DFT results

amorphous ternary oxide containing indium and zinc in a mole ratio of 2 to 1, In atom (bonded to 6 O at 2.10 to 2.64 Å), sample 4, generated by quenching, no defect introduced / r2SCAN (remark: such values missed their lab check, which had only other elements; a learned potential made the glass) / ¹¹⁵In quadrupolar coupling constant C_Q: 136 MHz / EFG asymmetry parameter η: 0.88
amorphous 10:1:1 indium-gallium-zinc oxide, In atom (bonded to 6 O at 2.05 to 2.40 Å), sample 7, generated by quenching, no defect introduced / r2SCAN (remark: such values missed their lab check, which had only other elements; a learned potential made the glass) / ¹¹⁵In quadrupolar coupling constant C_Q: -375 MHz / EFG asymmetry parameter η: 0.59
amorphous 3:1:1 indium-gallium-zinc oxide, In atom (bonded to 5 O; 3.24 Å from the defect) at an O vacancy holding one H (charge +1; as H on metal; the missing O was bonded to 2 In and 1 Ga; nearest metals Ga at 1.8 Å, In at 2.1 Å, In at 2.6 Å, In at 3.2 Å and In at 3.7 Å) / r2SCAN (remark: such values missed their lab check, which had only other elements; a learned potential made the glass) / ¹¹⁵In quadrupolar coupling constant C_Q: -162 MHz / EFG asymmetry parameter η: 0.81
amorphous 2:1:2 indium-gallium-zinc oxide, In atom (with a share of the trapped electrons; neighbours O at 2.16, 2.22 and 2.25 Å; H at 2.29 Å; nearest metal Zn at 2.95 Å; 1.82 Å from the defect) at an O vacancy holding one H (charge -1; as H on metal; the missing O was bonded to 3 In and 1 Zn; nearest metals In at 1.8 Å, In at 2.2 Å, Zn at 2.2 Å, In at 2.3 Å and Zn at 3.7 Å) / LAK on r²SCAN geometries (remark: such values missed their lab check, which had only other elements; a learned potential made the glass; it may ionize in a larger cell; metals trap two of the electrons, and in HSE06 such forms are almost never as stable as charge +1) / ¹¹⁵In quadrupolar coupling constant C_Q: -248 MHz / EFG asymmetry parameter η: 0.17
amorphous ternary oxide containing indium and zinc in a mole ratio of 1 to 2, In atom (bonded to 5 O; 3.20 Å from the defect) at an O vacancy holding two H (charge 0; as two H on metals; the missing O was bonded to 1 In and 3 Zn; nearest metals Zn at 1.8 Å, In at 1.8 Å, Zn at 2.2 Å, Zn at 2.7 Å and In at 3.2 Å) / HSE06 on r²SCAN geometries (remark: such values missed their lab check, which had only other elements; a learned potential made the glass) / ¹¹⁵In quadrupolar coupling constant C_Q: 286 MHz
amorphous ternary oxide containing indium and gallium in a mole ratio of 2 to 1, In atom (bonded to 6 O at 2.07 to 2.65 Å), sample 5, generated by quenching, no defect introduced / HSE06 on r²SCAN geometries (remark: such values missed their lab check, which had only other elements; a learned potential made the glass) / ¹¹⁵In quadrupolar coupling constant C_Q: 335 MHz
amorphous ternary oxide containing indium and zinc in a mole ratio of 5 to 1, In atom (bonded to 5 O; 3.00 Å from the defect) at an O vacancy with one H 2.3 Å away (charge -1; as H on metal; the missing O was bonded to 1 In and 2 Zn; the metals nearest to the vacant site are Zn at 1.5 Å, Zn at 1.6 Å, In at 1.8 Å, In at 3.0 Å and In at 3.7 Å) / LAK on r²SCAN geometries (remark: such values missed their lab check, which had only other elements; a learned potential made the glass; it may ionize in a larger cell; metals trap two of the electrons, and in HSE06 such forms are almost never as stable as charge +1) / ¹¹⁵In quadrupolar coupling constant C_Q: 128 MHz
amorphous 4:1:1 indium-gallium-zinc oxide, In atom (bonded to 6 O; 3.79 Å from the defect) at interstitial H (charge -1; as H on metal; nearest metals Zn at 1.6 Å, In at 1.9 Å, Ga at 2.8 Å, In at 2.9 Å and Ga at 3.0 Å) / LAK on r²SCAN geometries (remark: such values missed their lab check, which had only other elements; a learned potential made the glass; usually not the lowest form at this charge; includes a lasting rearrangement of the glass) / ¹¹⁵In quadrupolar coupling constant C_Q: -222 MHz
amorphous ternary oxide containing indium and zinc in a mole ratio of 1 to 5, In atom (bonded to 5 O; 3.02 Å from the defect) at an O vacancy holding one H (charge +1; as H on metal; the missing O was bonded to 4 Zn; nearest metals Zn at 1.9 Å, Zn at 2.0 Å, Zn at 2.0 Å, Zn at 2.6 Å and In at 3.0 Å) / HSE06 on r²SCAN geometries (remark: such values missed their lab check, which had only other elements; a learned potential made the glass) / ¹¹⁵In quadrupolar coupling constant C_Q: -290 MHz
am-In2O3, In atom (bonded to 6 O; 2.34 Å from the defect) at interstitial H (charge -1; as a hydroxyl; nearest metals In at 2.3 Å, In at 2.7 Å, In at 2.7 Å, In at 2.8 Å and In at 3.1 Å) / r2SCAN (remark: such values missed their lab check, which had only other elements; a learned potential made the glass; it may ionize in a larger cell; metals trap two of the electrons, and in HSE06 such forms are almost never as stable as charge +1; includes a lasting rearrangement of the glass) / ¹¹⁵In quadrupolar coupling constant C_Q: 85 MHz / EFG asymmetry parameter η: 0.77
amorphous ternary oxide containing indium and zinc in a mole ratio of 1 to 3, In atom (bonded to 6 O; 3.16 Å from the defect) at interstitial H (charge -1; as H on metal; nearest metals Zn at 1.6 Å, In at 1.9 Å, Zn at 2.7 Å, Zn at 3.0 Å and Zn at 3.1 Å) / r2SCAN (remark: such values missed their lab check, which had only other elements; a learned potential made the glass; usually not the lowest form at this charge; the sign means little, as η is near 1) / ¹¹⁵In quadrupolar coupling constant C_Q: -200 MHz / EFG asymmetry parameter η: 0.95
amorphous ternary oxide containing indium and gallium in a mole ratio of 3 to 1, In atom (bonded to 5 O; 3.29 Å from the defect) at an O vacancy holding one H (charge +1; as H on metal; the missing O was bonded to 4 In; nearest metals In at 1.9 Å, In at 2.3 Å, In at 2.6 Å, In at 2.8 Å and In at 3.3 Å) / LAK on r²SCAN geometries (remark: such values missed their lab check, which had only other elements; a learned potential made the glass) / ¹¹⁵In quadrupolar coupling constant C_Q: 140 MHz
amorphous 3:1:2 indium-gallium-zinc oxide, In atom (bonded to 6 O; 3.84 Å from the defect) at an O vacancy holding two H (charge +2; as one H on metal and a hydroxyl; the missing O was bonded to 1 In and 2 Zn; nearest metals Zn at 1.9 Å, Zn at 2.0 Å, In at 2.1 Å, In at 3.3 Å and Ga at 3.4 Å) / r2SCAN (remark: such values missed their lab check, which had only other elements; a learned potential made the glass) / ¹¹⁵In quadrupolar coupling constant C_Q: -181 MHz / EFG asymmetry parameter η: 0.61
amorphous In-Ga-Zn oxide (In:Ga:Zn = 3:2:1), In atom (bonded to 5 O; 3.18 Å from the defect) at an O vacancy with two H 2.1 and 4.1 Å away (charge +2; as one H on metal and a hydroxyl; the missing O was bonded to 1 In and 2 Ga; the metals nearest to the vacant site are Ga at 2.4 Å, In at 2.5 Å, Ga at 2.6 Å, In at 3.2 Å and In at 3.3 Å) / r2SCAN (remark: such values missed their lab check, which had only other elements; a learned potential made the glass) / ¹¹⁵In quadrupolar coupling constant C_Q: 113 MHz / EFG asymmetry parameter η: 0.71
amorphous 1:2:1 indium-gallium-zinc oxide, In atom (with a share of the trapped electrons; neighbours O at 2.17, 2.26, 2.27 and 2.43 Å; nearest metal Zn at 2.80 Å; 1.64 Å from the defect) at an O vacancy (charge 0; the missing O was bonded to 1 In and 2 Zn; nearest metals Zn at 1.6 Å, In at 1.6 Å, Zn at 1.9 Å, Ga at 3.4 Å and Ga at 3.6 Å) / LAK on r²SCAN geometries (remark: such values missed their lab check, which had only other elements; a learned potential made the glass) / ¹¹⁵In quadrupolar coupling constant C_Q: -270 MHz / EFG asymmetry parameter η: 0.80
amorphous 1:4:1 indium-gallium-zinc oxide, In atom (bonded to 6 O at 2.03 to 2.41 Å), sample 4, generated by quenching, no defect introduced / HSE06 on r²SCAN geometries (remark: such values missed their lab check, which had only other elements; a learned potential made the glass) / ¹¹⁵In quadrupolar coupling constant C_Q: -267 MHz
amorphous 2:1:1 indium-gallium-zinc oxide, In atom (with a share of the trapped electrons; neighbours O at 2.11, 2.12, 2.13 and 2.18 Å; nearest metal Zn at 2.83 Å; 2.09 Å from the defect) at an O vacancy (charge 0; the missing O was bonded to 3 In and 1 Zn; nearest metals Zn at 1.5 Å, In at 2.1 Å, In at 2.1 Å, In at 2.6 Å and In at 3.5 Å) / LAK on r²SCAN geometries (remark: such values missed their lab check, which had only other elements; a learned potential made the glass; it may ionize in a larger cell) / ¹¹⁵In quadrupolar coupling constant C_Q: 145 MHz / EFG asymmetry parameter η: 0.62
amorphous 2:3:1 indium-gallium-zinc oxide, In atom (bonded to 5 O; 2.60 Å from the defect) at an O vacancy with one H 2.5 Å away (charge -1; as H on metal; the missing O was bonded to 2 In, 1 Ga and 1 Zn; the metals nearest to the vacant site are In at 1.6 Å, Ga at 1.7 Å, Zn at 2.3 Å, In at 2.6 Å and In at 3.5 Å) / r2SCAN (remark: such values missed their lab check, which had only other elements; a learned potential made the glass; metals trap two of the electrons, and in HSE06 such forms are almost never as stable as charge +1) / ¹¹⁵In quadrupolar coupling constant C_Q: -208 MHz / EFG asymmetry parameter η: 0.58
amorphous In-Ga oxide (In:Ga = 1:1), In atom (bonded to 6 O at 2.15 to 2.34 Å), defect-free, quenched sample 6 / HSE06 on r²SCAN geometries (remark: such values missed their lab check, which had only other elements; a learned potential made the glass; the sign means little, as η is near 1) / ¹¹⁵In quadrupolar coupling constant C_Q: 165 MHz
amorphous In-Ga-Zn oxide (In:Ga:Zn = 2:1:3), In atom (bonded to 5 O; 3.78 Å from the defect) at an O vacancy holding one H (charge +1; as H on metal; the missing O was bonded to 1 In, 1 Ga and 1 Zn; nearest metals Zn at 1.9 Å, In at 2.2 Å, In at 3.0 Å, Zn at 3.1 Å and Zn at 3.1 Å) / LAK on r²SCAN geometries (remark: such values missed their lab check, which had only other elements; a learned potential made the glass; includes a lasting rearrangement of the glass) / ¹¹⁵In quadrupolar coupling constant C_Q: 409 MHz